Simulation summary

Crystal  Symmetry  System  Method  Volume [Å³ per atom]
ordered Ta<sub>1.5</sub>Nb<sub>0.5</sub>O<sub>5</sub>  Pm  -0.8% biaxial strain in the (001) plane  DFT-LDA  13.4
Ba<sub>2</sub>TiSnO<sub>6</sub> (barium titanium tin oxide)  P4/mmm  +2% uniaxial strain along [001]  rigid-ion Morse (force field)  13.5
Ni-Pt-Cd-Al compound NiPtCd<sub>2</sub>Al<sub>8</sub>  P2/m  +0.75% biaxial strain in the (001) plane  MACE-MPA-0 (machine-learned potential)  18.7
ordered Ta<sub>0.5</sub>Nb<sub>0.5</sub>N  P3m1  -  PET-OMat-S (machine-learned potential)  13.4